Computed values

InLiH₂F₂ in R3m, rhombohedral (at 8 GPa) was studied in PBEsol, where its calculated bandgap equals 1.95 eV.
Within optB88-vdW, PbSiGe2 in R3m is found to have an electronic DOS in a window of about ±0.2 eV centered on the Fermi energy of 0.145 states/eV per atom.
Within r²SCAN+D3(BJ), Ge₂SiC in P6̄m2, hexagonal is found to have an a of 3.655 angstrom, a c-axis lattice parameter of 7.572 angstrom, a mass density of 3.513 g/cm³, a mean nearest-neighbor separation of 2.110 angstrom, a minimum first-shell distance around Ge of 2.110 angstrom and a longest Ge bond length in the first coordination shell of 2.110 angstrom.
ordered PbS₀.₂₅Se₀.₇₅ in P4/mmm, tetragonal (-1.5% uniaxial strain along [001]) was studied in r2SCAN, where its volume per atom equals 28.5 Å³/atom.
Within r2SCAN, Pb3Hg2Te5 in C2/m is found to have a volume per atom of 32.2 Å³/atom.
Within LDA, a 2D slab of PtSSe (remark: doubtful) is found to have an effective mass of electrons of 0.41 m0.
Ag2Cu3InSn2 in Pm (+2% biaxial strain in the (100) plane) was studied in PET-OMAD-S (machine-learned potential), where its volume per atom equals 17.8 Å³/atom.
LaIr₃GeSi in P6/mmm, hexagonal (-4.5% biaxial strain in the (0001) plane, other dimensions held) was studied in PBE, where its calculated bandgap equals 0.00 eV.
Within PBEsol, a 2D slab of MoReS₄ (remark: doubtful: the average over energy may be far from the value at the Fermi level itself, and can even change the other way) is found to have an electronic DOS in a window of about ±0.2 eV centered on the Fermi energy of 0.538 states/eV per atom.
Within r2SCAN, delta-tungsten carbide (+2.4% shear strain between [1-100] and [11-20]) is found to have a mean nearest-neighbor separation of 2.191 angstrom, a minimum first-shell distance around W of 2.191 angstrom and a longest W bond length in the first coordination shell of 2.209 angstrom.
HfPtSi in F4̄3m, cubic was studied in r2SCAN (remark: without LO-TO splitting), where its highest Γ-point phonon frequency equals 260 cm^-1.
Within PBE, B11 TiAg in P4/nmm (+0.8% biaxial strain in the (110) plane) is found to have an electronic DOS in a window of about ±0.2 eV centered on the Fermi energy of 0.501 states/eV per atom, an average Fermi velocity of 3.552 10⁵ m/s, an E_strain of 0.742 meV/atom and a half-trace of the in-plane stress tensor (compression negative) of 0.688 GPa.
Within PBE, HfZrO4 in Pc (at 5 GPa) is found to have an effective mass of electrons of 1.40 m0.
BN (boron nitride) in P6̄m2, hexagonal (-1% biaxial strain in the (0001) plane) was studied in LDA, where its frequency of the lowest Γ-point optical mode (negative values denote imaginary frequencies) equals 43.28 cm^-1.
CdSnF₆ in R3̄, rhombohedral was studied in PBE, where its frequency of the lowest Γ-point optical mode (negative values denote imaginary frequencies) equals 84.70 cm^-1, its average high-frequency dielectric constant equals 2.241, its long-wavelength index of refraction (isotropic average) equals 1.497 and its birefringence Δn (ne − no) equals 0.013.
Within AM05, InLiO in P4/mmm, tetragonal is found to have an electronic DOS in a window of about ±0.2 eV centered on the Fermi energy of 0.158 states/eV per atom and an average Fermi velocity of 7.309 10⁵ m/s.